First-principles data

According to r2SCAN+rVV10, SrTiO3(110) covered by Ca3PN(110) has a work of separation of 0.843 J/m², a minimum atom–atom distance between film and substrate of 2.26 Å and a dipole potential step across the interface of -1.77 eV.
According to r2SCAN, Ba3 O8 Sb2 (R-3m, #166) has a mean atomic volume of 17.6 Å^3/atom.
At the r2SCAN with HSE06 band edges level, the interface between NbSi and a-HfSiO4 (remark: a learned potential made the glass; doubtful) shows a p-type SBH of 4.54 eV.
According to r2SCAN+rVV10, MoSe2(0001) covered by cubic GeTe(100) has a work of separation of 0.384 J/m², a minimum atom–atom distance between film and substrate of 3.69 Å and a dipole potential step across the interface of -0.178 eV.
At the r2SCAN+rVV10 with HSE06 band edges level, the HfN(100)/Lu2Si2O7(110) interface, lattice match 2 (remark: this method failed a lab check: a barrier's change between two metals on one substrate) shows an n-type SBH of 1.30 eV and a p-type SBH of 5.43 eV.
At the r2SCAN+rVV10 level, Fm-3m Au(111) on Pnma LaAsTe(001) shows a minimum atom–atom distance between film and substrate of 2.73 Å and a dipole potential step across the interface of 1.31 eV.
At the r2SCAN+rVV10 level, Cu2SnS3(010) covered by TiSi(001) shows a minimum atom–atom distance between film and substrate of 2.17 Å and a dipole potential step across the interface of -0.890 eV.
At the r2SCAN level, the CdTe(110)–TiN interface shows an energy per unit interface area of 1.54 J/m².
At the r2SCAN+rVV10 level, Ba3GeO(010) covered by Al(111) (remark: this method failed a lab check: work of separation) shows a work of separation of 1.01 J/m².
At the r2SCAN+rVV10 with HSE06 band edges level, SrN6(001) with a hexagonal GaN(0001)A overlayer shows a hole barrier from the film into the substrate of 0.572 eV and an electron barrier from the substrate into the film of -1.14 eV.
At the r2SCAN+rVV10 level, Im-3m Nb(110) on I-42m Cu2HgSiTe4(001) (remark: this method failed a lab check: work of separation) shows a work of separation of 2.47 J/m².
According to r2SCAN+rVV10, MgSiN2(010) covered by Al(110), lattice match 4 has a minimum atom–atom distance between film and substrate of 1.83 Å and a dipole potential step across the interface of 0.799 eV.